Simulation summary

Q: What does PBEsol on HSE06 geometries give for Au_{Si} in Si (charge 0, spin 1/2, about C1 symmetry, nucleus: Si with 3 Si at 2.33 to 2.36 Å and 1 Au at 2.44 Å, with the most spin) (remark: not the lowest state that a search found; the ground state is unsure; the isotropic part lacks core polarization)?
A: The A_iso(²⁹Si) is -68.6 MHz and the anisotropic ²⁹Si hyperfine constant b (A∥ = a + 2b) is -19.5 MHz.